At the rev-vdW-DF2//r²SCAN+rVV10 level, the reaction O-H* + Ru(tmm)(CO)3 → O-Ru(CO)3(tmm·H)* (Ru(tmm)(CO)3 = tricarbonyl(trimethylenemethane)ruthenium) at a full inhibitor layer of 3-hexyne (bound by hexyne + H* → C6H11*; 2.8 per nm²), less one molecule per cell, on Cu2O(100) with 5.6 bridging OH per nm² (a model of copper's native oxide) (1.43 nm² cell) (remark: not checked against measurements) shows an E<sub>TS</sub> relative to the separated reactants of 0.99 eV, a ΔE‡ (from the adsorbed state) of 1.66 eV, an E<sub>TS</sub>(inhibited) − E<sub>TS</sub>(uninhibited), each at its best site of 0.60 eV and an energy of the adsorbed products relative to the separated reactants of 0.36 eV.
At the r²SCAN+rVV10 level, the reaction O-[C5H13O2Si]* + MoO2Cl2 → O-MoO2Cl* + [C5H13O2Si]Cl at a full inhibitor layer of trimethoxy(propyl)silane (bound by Si(nPr)(OMe)3 + H* → SiC5H13O2* + CH4O; 1.8 per nm²) on TiN(111) surface with a full O monolayer at bulk-continuation N sites, one in three O present as O-H (A = 1.62 nm² per cell) (remark: not checked against measurements; a surface atom is drawn up, over an unknown barrier; from a constrained structure, not a true saddle; other bonds change too) shows an E<sub>TS</sub> relative to the separated reactants of 0.04 eV.